Calculated properties

Compound; Case; Functional; Remark; Result
interstitial C at the asymmetric 52.2° grain boundary (3 -4 0)/(2 -11 10) (Σ75) in fcc Ir; site ranked 145 of 160 from the most stable by a learned potential, 0.9 solute atoms per nm²; PBEsol + Landauer transport; "the same calculation in r2SCAN missed its lab check on pure metals' clean boundaries; it moved off that site as it relaxed"; "specific resistance added to the clean boundary's 0.031 fΩ m²; specific resistance 0.603 fΩ m²; mean electron reflection probability (incident from the (3 -4 0) grain) 55.5 %; mean electron reflection probability (incident from the (2 -11 10) grain) 54.9 %; Landauer conductance per area 0.9155 ×10¹⁵ S/m²"
B at the Σ = 17 (410)[001] symmetric tilt boundary in face-centered cubic Cu; interstitial, 1.26 solute atoms per nm²; LAK + Landauer transport; "the same calculation in r2SCAN missed its lab check on pure metals' clean boundaries; may not be converged"; "specific resistance added to the clean boundary's 0.036 fΩ m²; specific resistance 0.170 fΩ m²; mean electron reflection probability 16.1 %; Landauer conductance per area 0.9507 ×10¹⁵ S/m²"
P-containing Σ7 (0001) CSL twist boundary in hcp Ru; substituting for Ru, 2.26 solute atoms per nm²; LAK + Landauer transport; "the same calculation in r2SCAN missed its lab check on pure metals' clean boundaries; may not be converged"; "specific resistance added to the clean boundary's 0.019 fΩ m²; specific resistance 0.653 fΩ m²; mean electron reflection probability 52.5 %; Landauer conductance per area 0.8045 ×10¹⁵ S/m²"